OsGe2 [C2/m, #12]
functional: vdW-DF3-opt2
volume: 16 Å^3/atom